Task: estimate the r2SCAN+rVV10 result for BeBr4In2 (space group P21/m).
Answer: volume 29.6 Å³ per atom

Task: estimate the r2SCAN result for CuVS2 (space group R3m).
Answer: volume 15.4 Å³ per atom

Q: What does r2SCAN+rVV10 give for C7H6AgN5 (space group P21/c)?
A: The volume is 9.8 Å³ per atom.

Task: estimate the r2SCAN result for AuV7 (space group Pm-3).
Answer: volume 13.8 Å³ per atom